First-principles data

Calculations on atomic O adsorbed on Ru(0001) precovered with 1.9 chd per nm² (1.59 nm² cell, chd: 1,3-cyclohexadiene) with RPBE//rev-vdW-DF2 (remark: the same calculation in rev-vdW-DF2 missed its lab check on clean surfaces) yield a ΔE_form (ref. H₂O(g) and H₂(g)) of -0.20 eV. With r2SCAN meta-GGA, we obtain for an O atom (bonded to 4 In; to 3 In without the defect; 3.56 Å from the defect) at interstitial H (charge -1; as H on metal; nearest metals In at 1.8 Å, In at 1.8 Å, In at 3.2 Å, In at 3.3 Å and In at 3.5 Å) in amorphous In-Ga-Zn oxide (In:Ga:Zn = 10:1:1) (remark: such values missed their lab check; a learned potential made the glass; usually not the lowest form at this charge; includes a lasting rearrangement of the glass) an electric quadrupole coupling constant C_Q of the O-17 nucleus of -3.73 MHz and an EFG asymmetry parameter η of 0.88. With r²SCAN ΔSCF on r²SCAN+rVV10 geometries, we obtain for an N atom (bonded to 2 H and N, and to Hf of the surface; donating an H bond to O) of intact adsorbed N2H4 on bare (1̄11) surface of monoclinic HfO₂ (coverage 0.76 × 10¹⁴ cm⁻²) (remark: not checked against measurements) a N 1s binding energy minus that of N bonded to 2 H and N in gaseous N₂H₄ of 0.57 eV, an initial-state contribution to the N 1s core-level shift relative to N bonded to 2 H and N in gas-phase N₂H₄ of 2.55 eV and a relaxation contribution to the N 1s chemical shift, referenced to nitrogen bonded to 2 H and one N in the free N₂H₄ molecule of -1.98 eV. With ωB97M-V/SMD//B3LYP-D4 with 12 explicit outer waters plus a DLPNO-CCSD(T) correction found without them, we obtain for the conversion of [SiO₂(OH)₂]²⁻ and C₆H₅NO₂ to [SiO₂(C₆H₄NO₂)(OH)]²⁻ and H₂O in the aqueous phase (ligand, in any protonation state: picolinate) (remark: not checked against measurements, and ωB97M-V/SMD's mean absolute error on binding constants is 1.8 log units) a log K value for the reaction at 25 °C of -8.2. Calculations on a Zn atom (neighbours O at 1.96, 2.01 and 2.06 Å; nearest metal Zn at 2.63 Å; 1.77 Å from the defect) with the most spin in its sphere at an O vacancy (charge +1; the missing O was bonded to 3 Zn; nearest metals Zn at 1.7 Å, Zn at 1.8 Å, Zn at 2.1 Å, Zn at 2.9 Å and Zn at 3.2 Å) in amorphous In-Zn mixed oxide with a molar In-to-Zn ratio of 1:2 with r2SCAN meta-GGA (remark: a learned potential made the glass; it may ionize in a larger cell; this form is never the stable one in HSE06) yield a site-projected s spin magnetisation (PAW sphere) of 0.063 electrons, a p-electron spin moment of the atom within its PAW sphere of 0.052 electrons and a l = 2 spin population in the atom's PAW augmentation sphere of 0.008 electrons. Calculations on a C atom (in C4O4W; bonded to O and W, and to 3 Rh of the surface) of reacted W(CO)6 (split into C4O4W (on Rh) and 2 × CO (on Rh)) on bare Rh(111) surface (coverage 1.01 × 10¹⁴ cm⁻²) with PBEsol ΔSCF on r²SCAN+rVV10 geometries (remark: its lab check passed, but had no case like this; other products may be lower) yield a C 1s core-electron binding energy (CEBE) from E_F on a scale anchored to one measured line of 285.51 eV. With HSE06 (partly with r²SCAN force constants) + T-matrix and Boltzmann transport, we obtain for Mn on C's site in C (Fd-3m) (charge -1, no free-carrier scattering, 1e20 defects/cm³) (remark: the same calculation in r2SCAN missed its lab check on dopants that give free carriers; from a small supercell, whose images affect the defect strongly) a κ_L at 200 K of 1170 W m⁻¹ K⁻¹, a κ_L at 400 K of 556 W m⁻¹ K⁻¹ and a κ_L at 600 K of 471 W m⁻¹ K⁻¹. With transition-state theory on rev-vdW-DF2//r²SCAN+rVV10, we obtain for the reaction [C11H19O2]* + RuO4 → [C11H19O2]O2RuO2* at a full inhibitor layer of 2,2,6,6-tetramethyl-3,5-heptanedione (enol) (bound by Hthd + NH2* → C11H19O2* + NH3; 1.7 per nm²) on a-Si₃N₄ with an areal density of 4.3 per nm² for NH₂ and 4.3 per nm² for NH (surface cell area 1.16 nm², p = 10 Pa) (remark: not checked against measurements; its edge-sharing tetrahedra may be unusually reactive; its electronic state is in doubt; one patch of a glass that a learned potential made; the slab has a lower form; with estimated vibrations) a k_B T² d ln k/dT for the reaction from the adsorbed state at 250 °C of 1.12 eV, a log10 of the rate constant from the adsorbed state in s⁻¹ at 250 °C of 0.3 and a lg(r_f / s⁻¹) per site, reverse reaction excluded, T = 250 °C of -7.1.